When ordered Na0.5Li0.5HS in Pm is calculated with r2SCAN meta-GGA, the mean distance from the Li site to its 3 nearest neighbours is 2.450 Å.